First-principles data

With DFT (r2SCAN), we obtain for Al3IrNiPtZr3 (P-6, hexagonal) an electrons per atom (filled shells, Zr 4d) of 3.0, a band centre from the Fermi level (filled shells, Zr 4d) of -2.70 eV, an electrons per atom (filled shells, Ni 3d) of 8.9, a band centre from the Fermi level (filled shells, Ni 3d) of -2.28 eV, an electrons per atom (filled shells, Ir 5d) of 8.0 and a band centre from the Fermi level (filled shells, Ir 5d) of -3.36 eV.

Calculations on AcHF4 (Cmcm) with DFT (r2SCAN) yield an electrons per atom (filled shells, Ac 6d) of 0.8, a band centre from the valence band top (filled shells, Ac 6d) of -1.68 eV, an electrons per atom (filled shells, Ac 5f) of 0.4, a band centre from the valence band top (filled shells, Ac 5f) of -1.19 eV, an electrons per atom (filled shells, H 1s) of 0.3 and a band centre from the valence band top (filled shells, H 1s) of -5.09 eV.

With DFT (r2SCAN), we obtain for Sc3MnCo8 (R3m) an electrons per atom (filled shells, Sc 3d) of 2.0, a band centre from the Fermi level (filled shells, Sc 3d) of -2.31 eV, an electrons per atom (filled shells, Mn 3d) of 5.6, a band centre from the Fermi level (filled shells, Mn 3d) of -2.79 eV, an electrons per atom (filled shells, Co 3d) of 7.8 and a band centre from the Fermi level (filled shells, Co 3d) of -2.65 eV.

With DFT (r2SCAN), we obtain for N2SiTi4 (Cmcm, orthorhombic) an electrons per atom (filled shells, Ti 3d) of 2.8, a band centre from the Fermi level (filled shells, Ti 3d) of -2.63 eV, an electrons per atom (filled shells, Si 3p) of 3.1, a band centre from the Fermi level (filled shells, Si 3p) of -3.39 eV, an electrons per atom (filled shells, N 2p) of 4.2 and a band centre from the Fermi level (filled shells, N 2p) of -5.33 eV.

With DFT (r2SCAN), we obtain for Dy3ReO7 (C2221) an electrons per atom (filled shells, Dy 5d) of 1.2, a band centre from the valence band top (filled shells, Dy 5d) of -4.52 eV, an electrons per atom (filled shells, Re 5d) of 4.3, a band centre from the valence band top (filled shells, Re 5d) of -4.75 eV, an electrons per atom (filled shells, O 2p) of 4.9 and a band centre from the valence band top (filled shells, O 2p) of -4.18 eV.

Calculations on Tl4PuO5 (I4/m) with r²SCAN+U yield an electrons per atom (filled shells, Tl 6s) of 1.7, a band centre from the valence band top (filled shells, Tl 6s) of -3.87 eV, an electrons per atom (filled shells, Tl 6p) of 0.7, a band centre from the valence band top (filled shells, Tl 6p) of -3.36 eV, an electrons per atom (filled shells, Pu 6d) of 1.7 and a band centre from the valence band top (filled shells, Pu 6d) of -4.41 eV.

Calculations on Ti5PdIn4 (P4/mmm) with DFT (r2SCAN) yield an electrons per atom (filled shells, In 5p) of 2.5 and a band centre from the Fermi level (filled shells, In 5p) of -3.17 eV.

With DFT (r2SCAN), we obtain for Ga2Pt2Ti (Pmmn, orthorhombic) an electrons per atom (filled shells, Ti 3d) of 2.7, a band centre from the Fermi level (filled shells, Ti 3d) of -2.57 eV, an electrons per atom (filled shells, Pt 5d) of 8.9, a band centre from the Fermi level (filled shells, Pt 5d) of -4.17 eV, an electrons per atom (filled shells, Ga 4s) of 1.2 and a band centre from the Fermi level (filled shells, Ga 4s) of -7.02 eV.

With DFT (r2SCAN), we obtain for HoI3O9 (P2_1/c, monoclinic) an electrons per atom (filled shells, Ho 5d) of 1.1, a band centre from the valence band top (filled shells, Ho 5d) of -3.17 eV, an electrons per atom (filled shells, I 5p) of 2.2, a band centre from the valence band top (filled shells, I 5p) of -4.91 eV, an electrons per atom (filled shells, O 2p) of 4.9 and a band centre from the valence band top (filled shells, O 2p) of -2.14 eV.

With DFT (r2SCAN), we obtain for DyBi2O4Br (P4/mmm) an electrons per atom (filled shells, Dy 5d) of 1.1, a band centre from the valence band top (filled shells, Dy 5d) of -3.06 eV, an electrons per atom (filled shells, Bi 6s) of 1.7, a band centre from the valence band top (filled shells, Bi 6s) of -8.31 eV, an electrons per atom (filled shells, Bi 6p) of 1.4 and a band centre from the valence band top (filled shells, Bi 6p) of -3.49 eV.

With DFT (r2SCAN), we obtain for AuGe4Pt2 (R-3m, rhombohedral) an electrons per atom (filled shells, Pt 5d) of 8.9, a band centre from the Fermi level (filled shells, Pt 5d) of -4.38 eV, an electrons per atom (filled shells, Au 5d) of 9.6, a band centre from the Fermi level (filled shells, Au 5d) of -4.95 eV, an electrons per atom (filled shells, Ge 4s) of 1.6 and a band centre from the Fermi level (filled shells, Ge 4s) of -8.65 eV.

With r²SCAN+rVV10, we obtain for C12H8Hg2I4N6 (P-1) an electrons per atom (filled shells, H 1s) of 0.7, a band centre from the valence band top (filled shells, H 1s) of -6.41 eV, an electrons per atom (filled shells, I 5p) of 5.5 and a band centre from the valence band top (filled shells, I 5p) of -1.13 eV.

With r²SCAN+rVV10, we obtain for Bi2K2MgSr (Pmc2_1, orthorhombic) an electrons per atom (filled shells, K 3p) of 6.0, a band centre from the valence band top (filled shells, K 3p) of -15.08 eV, an electrons per atom (filled shells, Bi 6s) of 1.8, a band centre from the valence band top (filled shells, Bi 6s) of -9.94 eV, an electrons per atom (filled shells, Bi 6p) of 4.9 and a band centre from the valence band top (filled shells, Bi 6p) of -1.32 eV.

Calculations on BaNiGa (P21/c) with DFT (r2SCAN) yield an electrons per atom (filled shells, Ba 5p) of 5.9, a band centre from the Fermi level (filled shells, Ba 5p) of -13.86 eV, an electrons per atom (filled shells, Ni 3d) of 9.0, a band centre from the Fermi level (filled shells, Ni 3d) of -1.71 eV, an electrons per atom (filled shells, Ga 4s) of 1.5 and a band centre from the Fermi level (filled shells, Ga 4s) of -6.21 eV.

Calculations on CuLaO4Sr (I4mm, tetragonal) with DFT (r2SCAN) yield an electrons per atom (filled shells, O 2p) of 5.0 and a band centre from the valence band top (filled shells, O 2p) of -2.44 eV.

With DFT (r2SCAN), we obtain for Li2MnSiS4 (Pna21) an electrons per atom (filled shells, Mn 3d) of 5.3, a band centre from the valence band top (filled shells, Mn 3d) of -2.18 eV, an electrons per atom (filled shells, Si 3p) of 2.2, an electrons per atom (filled shells, S 3p) of 5.0 and a band centre from the valence band top (filled shells, S 3p) of -2.39 eV.